DFT results

We ran BEEF-vdW on orthorhombic AlGaSiO5 [No. 36] (remark: doubtful: it includes the strain energy of another functional's geometry) and found that its energy of mixing from Al2SiO5 and Ga2SiO5 in the Cmcm structure is 3.184 meV/atom.